Ag2Nb2O3Se3 [R3] was studied in SevenNet-l3i5 (machine-learned potential), where its lowest zone-center optical phonon frequency (negative if imaginary) equals -30.84 cm-1.
Within PET-OMat-S (machine-learned potential), ordered Ga0.5Al0.5As0.5Sb0.5 [No. 156] (+1.6% biaxial (0001) strain at constant perpendicular cell length) is found to have a lowest zone-center optical phonon frequency (negative if imaginary) of 55.51 cm-1.
SrHg2Si2 [Imm2] was studied in SevenNet-l3i5 (machine-learned potential), where its lowest zone-center optical phonon frequency (negative if imaginary) equals -55.78 cm-1.
Within PBE, K2HgTiTe4 [No. 121] is found to have a lowest zone-center optical phonon frequency (negative if imaginary) of 30.35 cm-1.
Within PBE, MgZnZr4O10 [Amm2] is found to have a lowest zone-center optical phonon frequency (negative if imaginary) of 38.15 cm-1.
GaN was studied in PET-OMAD-S+D3(BJ) (machine-learned potential), where its lowest zone-center optical phonon frequency (negative if imaginary) equals 131.4 cm-1.
ordered Hg3SnSe3.5Te0.5 [No. 6] was studied in PET-OMAD-S (machine-learned potential), where its lowest zone-center optical phonon frequency (negative if imaginary) equals 22.19 cm-1.
Within MACE-MPA-0 (machine-learned potential), Co6Al2C [P4/mmm] is found to have a lowest zone-center optical phonon frequency (negative if imaginary) of 122.0 cm-1.
ordered Mg0.5Zn0.5Sc2O4 [No. 216] was studied in MACE-MPA-0+D3(BJ) (machine-learned potential), where its lowest zone-center optical phonon frequency (negative if imaginary) equals 112.0 cm-1.
8H-SiC (ε_biax = +1% in the (0001) plane) was studied in PBEsol, where its lowest zone-center optical phonon frequency (negative if imaginary) equals 109.4 cm-1 and its mean electronic dielectric constant ε∞ equals 7.213. In the lab, unstrained SiC (phase not stated) shows an electronic permittivity of 6.7 (approximate).
AgBiS2 [No. 166] (+3.6% axial strain in the [11-20] direction) was studied in PBEsol, where its lowest zone-center optical phonon frequency (negative if imaginary) equals 59.16 cm-1.
Within PBEsol, GaAlP2 [R3m] (on the lattice of GaAlAs2) is found to have a lowest zone-center optical phonon frequency (negative if imaginary) of 99.87 cm-1.
Within PBE, Ga2AlSb3 [Imm2] is found to have a lowest zone-center optical phonon frequency (negative if imaginary) of 57.91 cm-1.
An ultrathin sheet of NbSe2 (keeping the MoSe2 lattice) was studied in revPBE, where its lowest zone-center optical phonon frequency (negative if imaginary) equals 125.8 cm-1.
ZnO (+0.75% axial strain in the [11-20] direction) was studied in PBEsol, where its lowest zone-center optical phonon frequency (negative if imaginary) equals 88.39 cm-1.
Within SevenNet-l3i5 (machine-learned potential), HfGeO4 [No. 115] is found to have a lowest zone-center optical phonon frequency (negative if imaginary) of -79.71 cm-1.